First-principles data

We ran DFT-r2SCAN on Fe3GaBa2O8 (space group P3) (remark: not the ground state) and found that its E_f is -2.13 eV per atom.

When Ta3Cr5 (space group Cmmm) (+3% uniaxial strain along [010]) is calculated with DFT-HSE06, the electronic density of states near the Fermi level (within about 0.2 eV) is 0.450 states/eV per atom.

We ran PBEsol+SOC on Al3Mn2Cu (space group P4/mmm) and found that its electronic density of states near the Fermi level (within about 0.2 eV) is 0.505 states/eV per atom, its largest atomic spin magnetic moment is 2.127 Bohr magnetons and its largest absolute orbital contribution to an atom's magnetic moment is 0.029 Bohr magnetons.

We ran PET-OMat-S (machine-learned potential) on RuCo4Ga3 (space group P4/mmm) and found that its Hill shear modulus is 75.38 GPa, its VRH Young's modulus is 198.6 GPa, its c11 is 272.0 GPa, its c12 is 95.84 GPa, its c13 is 170.4 GPa and its c33 is 214.7 GPa.

When Rh2TaB4 (space group Immm) is calculated with SevenNet-0 (machine-learned potential) (remark: doubtful: it relaxed to a cell whose proportions differ from the given one's by over 8%; without LO-TO splitting), the highest Γ-point phonon frequency is 628 1/cm.

We ran PBE0 on ZnBa3As2O (space group P4/mmm) (at 1 GPa) and found that its energy at which optical absorption first reaches 10 per micrometre is 2.710 eV, its reflectance at 589 nm is 19.13 %, its RI at 589 nm is 2.543, its imaginary part of the refractive index at 589 nm is 0.154, its RI at 193 nm is 2.008 and its imaginary part of the refractive index at 193 nm is 1.680.

When PtLaGe2 (space group Cmcm) is calculated with rMS-RPBEl, the electronic density of states near the Fermi level (within about 0.2 eV) is 0.359 states/eV per atom.

When Mo2Hf3C3N2 (space group I4/mmm) is calculated with SevenNet-0 (machine-learned potential), the c44 is 41.11 GPa, the νH is 0.366, the longitudinal sound velocity vl (polycrystalline) is 5.532 km/s, the polycrystalline shear wave velocity is 2.540 km/s and the Debye temperature from elastic constants is 376.1 K.